Simulation summary

According to r²SCAN+D4, C6H5BrN2 (P-1, no. 2) (at 4 GPa) (remark: doubtful) has a conduction-band effective mass of 1.40 m_0.
At the r²SCAN+D3(BJ) level, ordered AgZnAl0.5Ga0.5Se3 (P1, no. 1) (-1.5% uniaxial strain along [010]) shows a conduction-band effective mass of 0.13 m_0.
According to DFT-LDA, C22H12N2O2S (P-1, no. 2) (at 1.5 GPa) (remark: doubtful) has a conduction-band effective mass of 3.95 m_0.
At the DFT (PBEsol) level, NaHg2InS4 (Cm) shows a conduction-band effective mass of 0.08 m_0.